Calculated properties

Formula	Space group	System	Theory	Result
Be15Ge16BiP32	No. 81	-	hybrid DFT (HSE06)	theoretical density 3.63 g/cm3; decomposition energy ΔEd (compound minus competing phases) 57 meV per atom
Fe-Ni-Al compound Fe2Ni5Al	No. 139	-	DFT (r2SCAN)	ΔHf -0.24 eV/atom
Zr4SiC3	P63/mmc	interstitial S	DFT (r2SCAN)	Δμ_tot of the cell upon incorporation of a single S atom 0.00 μ_B
MgIn2GeN4	No. 121	-	HSE06+D3	theoretical bandgap 2.12 eV
NaIn3As2Se2	No. 115	-	r²SCAN+rVV10	shear modulus 12 GPa; E 33 GPa
Na2GeSe3	No. 14	-	r²SCAN+rVV10	shear modulus 10 GPa; E 26 GPa
zirconium titanium vanadium oxide ZrTi7V16O56	No. 148	-	DFT (r2SCAN)	K0 21 GPa
AgAsO2	No. 61	(001) face	DFT (r2SCAN)	E_surf 0.03 J/m²